orthorhombic rubidium aluminum chromium fluoride (RbAlCrF<sub>6</sub>) (Imma, no. 74) by r2SCAN+U → m*<sub>DOS</sub> (electrons) 2.8 m₀, effective conduction band density of states (300 K) 1.2e+20 cm⁻³, energy separation to the next conduction band of the same spin 0.46 eV, energy offset to the CBM of the other spin channel 1.04 eV, m*<sub>DOS</sub>,h 21 m₀, effective valence band density of states (300 K) 2.3e+21 cm⁻³
hexagonal LiCe<sub>3</sub>SiS<sub>7</sub> (P6<sub>3</sub>, no. 173) by r2SCAN → m*<sub>DOS</sub> (electrons) 7.9 m₀, effective conduction band density of states (300 K) 5.6e+20 cm⁻³, energy separation to the next conduction band of the same spin 0.00 eV, energy offset to the CBM of the other spin channel 0.26 eV, m*<sub>DOS</sub>,h 27 m₀, effective valence band density of states (300 K) 3.5e+21 cm⁻³
BiInS2 (P3m1) by r2SCAN+rVV10 → m*<sub>DOS</sub> (electrons) 1.8 m₀, effective conduction band density of states (300 K) 6e+19 cm⁻³, CB1–CB2 separation 1.23 eV, hole effective mass 0.78 m₀, m*<sub>DOS</sub>,h 2.3 m₀, effective valence band density of states (300 K) 8.9e+19 cm⁻³
cubic francium thallium indium chloride (Fr<sub>2</sub>TlInCl<sub>6</sub>) (Fm-3m, no. 225) by r2SCAN+rVV10 → m*<sub>DOS</sub> (electrons) 0.98 m₀, effective conduction band density of states (300 K) 2.4e+19 cm⁻³, CB1–CB2 separation 2.69 eV, hole effective mass 0.73 m₀, m*<sub>DOS</sub>,h 2.4 m₀, effective valence band density of states (300 K) 9.4e+19 cm⁻³
tetragonal lithium yttrium neptunium fluoride (Li<sub>2</sub>YNpF<sub>8</sub>) (I-4, no. 82) by r2SCAN → m*<sub>DOS</sub> (electrons) 20 m₀, effective conduction band density of states (300 K) 2.2e+21 cm⁻³, energy separation to the next conduction band of the same spin 0.04 eV, energy offset to the CBM of the other spin channel 0.78 eV, m*<sub>DOS</sub>,h 38 m₀, effective valence band density of states (300 K) 6e+21 cm⁻³
RbYS2 (R-3m) by r2SCAN+rVV10 → m*<sub>DOS</sub> (electrons) 1.4 m₀, effective conduction band density of states (300 K) 4.1e+19 cm⁻³, CB1–CB2 separation 2.54 eV, hole effective mass 0.90 m₀, m*<sub>DOS</sub>,h 1.8 m₀, effective valence band density of states (300 K) 6.2e+19 cm⁻³
Li2BrCl (P3m1) by r2SCAN → m*<sub>DOS</sub> (electrons) 0.47 m₀, effective conduction band density of states (300 K) 8.1e+18 cm⁻³, CB1–CB2 separation 2.06 eV, hole effective mass 2.3 m₀, m*<sub>DOS</sub>,h 5.4 m₀, effective valence band density of states (300 K) 3.1e+20 cm⁻³
C28H22Cl4N2Pt (P-1) by r2SCAN+rVV10 → m*<sub>DOS</sub> (electrons) 12 m₀, effective conduction band density of states (300 K) 1.1e+21 cm⁻³, CB1–CB2 separation 0.53 eV, hole effective mass 4.9 m₀, m*<sub>DOS</sub>,h 5.2 m₀, effective valence band density of states (300 K) 3e+20 cm⁻³
tetragonal Sr<sub>2</sub>HfGeO<sub>6</sub> (P4/mmm, no. 123) by r2SCAN → m*<sub>DOS</sub> (electrons) 0.37 m₀, effective conduction band density of states (300 K) 5.6e+18 cm⁻³, CB1–CB2 separation 1.60 eV, hole effective mass 2.0 m₀, m*<sub>DOS</sub>,h 5.4 m₀, effective valence band density of states (300 K) 3.2e+20 cm⁻³
Y4Ga2O9 (Pbcn) by r2SCAN → m*<sub>DOS</sub> (electrons) 0.45 m₀, effective conduction band density of states (300 K) 7.5e+18 cm⁻³, CB1–CB2 separation 0.72 eV, hole effective mass 4.3 m₀, m*<sub>DOS</sub>,h 8.3 m₀, effective valence band density of states (300 K) 6e+20 cm⁻³
CsOsWO6 (Imma) by r2SCAN → m*<sub>DOS</sub> (electrons) 1.0 m₀, effective conduction band density of states (300 K) 2.6e+19 cm⁻³, energy separation to the next conduction band of the same spin 0.15 eV, hole effective mass 1.5 m₀, m*<sub>DOS</sub>,h 2.0 m₀, effective valence band density of states (300 K) 7.2e+19 cm⁻³
Na2AgPmBr6 (R3) by r2SCAN+rVV10 → m*<sub>DOS</sub> (electrons) 2.1 m₀, effective conduction band density of states (300 K) 7.4e+19 cm⁻³, CB1–CB2 separation 0.46 eV, hole effective mass 3.9 m₀, m*<sub>DOS</sub>,h 11 m₀, effective valence band density of states (300 K) 9.3e+20 cm⁻³
Rb3PaSe8 (I-42m) by r2SCAN+rVV10 → m*<sub>DOS</sub> (electrons) 12 m₀, effective conduction band density of states (300 K) 9.9e+20 cm⁻³, CB1–CB2 separation 0.00 eV, hole effective mass 1.3 m₀, m*<sub>DOS</sub>,h 1.9 m₀, effective valence band density of states (300 K) 6.8e+19 cm⁻³
Rb2CdCl3F (Immm) by r2SCAN+rVV10 → m*<sub>DOS</sub> (electrons) 0.48 m₀, effective conduction band density of states (300 K) 8.3e+18 cm⁻³, CB1–CB2 separation 2.11 eV, hole effective mass 1.7 m₀, m*<sub>DOS</sub>,h 4.2 m₀, effective valence band density of states (300 K) 2.1e+20 cm⁻³
rhombohedral silver manganese plutonium oxide (Ag<sub>2</sub>MnPuO<sub>6</sub>) (R-3, no. 148) by r2SCAN → m*<sub>DOS</sub> (electrons) 4.3 m₀, effective conduction band density of states (300 K) 2.3e+20 cm⁻³, energy separation to the next conduction band of the same spin 0.00 eV, energy offset to the CBM of the other spin channel 0.93 eV, hole effective mass 3.8 m₀, m*<sub>DOS</sub>,h 6.9 m₀
rhombohedral rhodium sulfide (Rh<sub>2</sub>S<sub>3</sub>) (R-3, no. 148) by r2SCAN → m*<sub>DOS</sub> (electrons) 1.6 m₀, effective conduction band density of states (300 K) 5.1e+19 cm⁻³, CB1–CB2 separation 0.00 eV, hole effective mass 1.5 m₀, m*<sub>DOS</sub>,h 7.0 m₀, effective valence band density of states (300 K) 4.7e+20 cm⁻³
elpasolite Cs<sub>2</sub>LiYBr<sub>6</sub> by r2SCAN+rVV10 → m*<sub>DOS</sub> (electrons) 3.7 m₀, effective conduction band density of states (300 K) 1.8e+20 cm⁻³, CB1–CB2 separation 0.00 eV, hole effective mass 1.6 m₀, m*<sub>DOS</sub>,h 6.3 m₀, effective valence band density of states (300 K) 4e+20 cm⁻³
orthorhombic praseodymium hafnium sulfide (Pr<sub>2</sub>HfS<sub>5</sub>) (Pnma, no. 62) by r2SCAN → m*<sub>DOS</sub> (electrons) 0.61 m₀, effective conduction band density of states (300 K) 1.2e+19 cm⁻³, CB1–CB2 separation 0.53 eV, hole effective mass 0.67 m₀, m*<sub>DOS</sub>,h 0.66 m₀, effective valence band density of states (300 K) 1.4e+19 cm⁻³
monoclinic C<sub>15</sub>H<sub>17</sub>CuN<sub>5</sub>O (P2<sub>1</sub>, no. 4) by r2SCAN+rVV10 → m*<sub>DOS</sub> (electrons) 2.9 m₀, effective conduction band density of states (300 K) 1.2e+20 cm⁻³, energy separation to the next conduction band of the same spin 0.00 eV, energy offset to the CBM of the other spin channel 0.38 eV, m*<sub>DOS</sub>,h 14 m₀, effective valence band density of states (300 K) 1.3e+21 cm⁻³
triclinic C<sub>12</sub>H<sub>8</sub>CuN<sub>5</sub>S<sub>2</sub> (P-1, no. 2) by r2SCAN+rVV10 → m*<sub>DOS</sub> (electrons) 4.5 m₀, effective conduction band density of states (300 K) 2.4e+20 cm⁻³, CB1–CB2 separation 0.09 eV, hole effective mass 9.9 m₀, m*<sub>DOS</sub>,h 7.4 m₀, effective valence band density of states (300 K) 5.1e+20 cm⁻³
monoclinic barium manganese chromium oxide (Ba<sub>2</sub>MnCrO<sub>6</sub>) (C2/m, no. 12) by r2SCAN+U → m*<sub>DOS</sub> (electrons) 2.8 m₀, effective conduction band density of states (300 K) 1.2e+20 cm⁻³, energy separation to the next conduction band of the same spin 2.08 eV, energy offset to the CBM of the other spin channel 1.24 eV, hole effective mass 4.4 m₀, m*<sub>DOS</sub>,h 4.8 m₀
monoclinic RbCeO(AsO<sub>4</sub>) (C2/c, no. 15) by r2SCAN → m*<sub>DOS</sub> (electrons) 50 m₀, effective conduction band density of states (300 K) 8.8e+21 cm⁻³, CB1–CB2 separation 0.00 eV, hole effective mass 2.0 m₀, m*<sub>DOS</sub>,h 8.7 m₀, effective valence band density of states (300 K) 6.5e+20 cm⁻³
NaScC2N4 (Pbcn) by r2SCAN → m*<sub>DOS</sub> (electrons) 6.6 m₀, effective conduction band density of states (300 K) 4.2e+20 cm⁻³, CB1–CB2 separation 0.00 eV, hole effective mass 1.7 m₀, m*<sub>DOS</sub>,h 1.9 m₀, effective valence band density of states (300 K) 6.6e+19 cm⁻³
RbSbB2O6 (Pmn21) by r2SCAN → m*<sub>DOS</sub> (electrons) 0.66 m₀, effective conduction band density of states (300 K) 1.3e+19 cm⁻³, CB1–CB2 separation 0.78 eV, hole effective mass 5.0 m₀, m*<sub>DOS</sub>,h 14 m₀, effective valence band density of states (300 K) 1.3e+21 cm⁻³